PET-OMat-S (machine-learned potential) predicts that L21 MnCo2Al (-1.5% biaxial strain parallel to (001)) has an E(ε) − E(0) of 4.766 meV/atom and a direction-averaged in-plane stress σip (positive for tension) of -4.388 GPa.
r2SCAN gives corundum-type Ga2O3 (+2.25% shear deformation between [0001] and [11-20]) an E(ε) − E(0) of 1.385 meV/atom and a shear component of the stress tensor of 1.995 GPa.
SevenNet-l3i5 (machine-learned potential) gives Zr2TaMn3 (P4/mmm) (-0.8% uniaxial strain along [001]) an E(ε) − E(0) of 0.333 meV/atom and an applied uniaxial stress (σ > 0 for tension) of -0.869 GPa.
SevenNet-0+D3(BJ) (machine-learned potential) gives Al4 Ga4 S4 Se1 Te3 (P3m1, No. 156) (uniaxially strained by -3% along [11-20]) an E(ε) − E(0) of 3.178 meV/atom and an applied uniaxial stress (σ > 0 for tension) of -1.371 GPa.
MACE-MPA-0 (machine-learned potential) predicts that CrRhPd6 (P4/mmm) (-3% biaxial strain in the (110) plane, other dimensions held) has an E(ε) − E(0) of 31.83 meV/atom and a direction-averaged in-plane stress σip (positive for tension) of -12.35 GPa.
r2SCAN predicts that Ga2 La3 Ni4 (C2/m, No. 12) (+1.6% (100) biaxial strain, out-of-plane dimension fixed) has an E(ε) − E(0) of 5.357 meV/atom and a direction-averaged in-plane stress σip (positive for tension) of 2.911 GPa.
PET-OMat-S (machine-learned potential) predicts that Co1 Fe9 Mn2 (P-6m2, No. 187) (uniaxially strained by -3% along [0001]) has an E(ε) − E(0) of 11.57 meV/atom and an applied uniaxial stress (σ > 0 for tension) of -12.79 GPa.
r2SCAN predicts that C40 CrSi2 (P6222) (+1% uniaxial strain along [0001], other dimensions held) has an E(ε) − E(0) of 1.597 meV/atom and an applied uniaxial stress (σ > 0 for tension) of 4.368 GPa.
MACE-MPA-0 (machine-learned potential) gives Ni2 Si6 Ti1 (P-3m1, No. 164) (-3% biaxial strain parallel to (0001)) an E(ε) − E(0) of 19.18 meV/atom and a direction-averaged in-plane stress σip (positive for tension) of -6.963 GPa.
PET-MAD-S 1.6 (machine-learned potential) predicts that BaTi2O5 (Pnma) (+1.6% uniaxial strain along [010], other dimensions held) has an E(ε) − E(0) of 2.424 meV/atom and an applied uniaxial stress (σ > 0 for tension) of 3.463 GPa.
PBEsol predicts that B-Ta2O5 (C2/c, No. 15) (uniaxially strained by -1.5% along [100]) has an E(ε) − E(0) of 2.301 meV/atom and an applied uniaxial stress (σ > 0 for tension) of -3.872 GPa.
PET-OMat-S (machine-learned potential) gives A15 Nb3Si (Pm-3n) (+2.4% uniaxial strain along [001], other dimensions held) an E(ε) − E(0) of 6.371 meV/atom and an applied uniaxial stress (σ > 0 for tension) of 4.998 GPa.